Calculations on bismuth incorporated on the zirconium sublattice (8-fold site) in Mn5Si3-type Zr5Si3 [P63/mcm] (3.33% Bi-doped) with hybrid DFT (HSE06) yield a density of states within about 0.4 eV of the Fermi energy of 0.417 states/eV per atom.
Calculations on rhombohedral Ni2Ru5 (11-20) [R-3m] (4.0 Å slab) with DFT (r2SCAN) yield a ⟨dNN⟩ of 2.433 Å, a slab thickness d between the centres of the outermost atoms of 2.438 Å and a minimum nearest-neighbour distance of 2.288 Å.
Calculations on orthorhombic BiNi2Y5 [Fmmm] with DFT (r2SCAN) yield a cell parameter a of 10.92 Å, a unit cell dimension b of 10.92 Å and a lattice constant c of 13.44 Å.
With DFT (r2SCAN), we obtain for Si substituting for Ge (4-fold site) in Ca2Cu4PtGe3 [C222] (1 in 9) a density of states within about 0.4 eV of the Fermi energy of 0.374 states/eV per atom.
With r2SCAN+rVV10, we obtain for zinc incorporated on the scandium sublattice in wolframite-type scandium tantalate (substitution level 1/4) a substitutional energy of 8.21 eV.
With PET-OMat-S (machine-learned potential), we obtain for the (100) surface of ZrMnPt2 [I4/mmm] (6.0 Å film) a surface energy of 1.66 J/m^2.
With PBEsol+D3, we obtain for triclinic Al10Pb2Ga13N25 [P1] (near pair) (remark: doubtful: it includes the strain energy of another functional's geometry) a pair binding energy (negative = bound) of -0.335 eV.
Calculations on monoclinic Ca3Sr5Si4 [Pm] with DFT-LDA yield a calculated largest energy gap near the Fermi level of 0.317 eV and a calculated highest occupied to lowest unoccupied eigenvalue gap of 0.317 eV.